Q: What does DFT (r2SCAN) give for Te on C's site in 3C-SiC [F-43m]?
A: The r$_{min}$(Te–Si), charge state q = +2 is 2.33 Å, the displacement of Te from the lattice site in charge state +2 is 0.00 Å, the r$_{min}$(Te–Si), charge state q = +1 is 2.35 Å and the displacement of Te from the lattice site in charge state +1 is 0.02 Å.